Computed values

## amorphous InGaZnO4 cooled from the melt at 3 K/ps, Ga atom (bonded to 5 O at 1.85 to 2.13 Å), defect-free, quenched sample 5
LAK on r2SCAN geometries results
remark: such values missed their lab check; a learned potential made the glass
⁷¹Ga QCC (C_Q): 25.9 MHz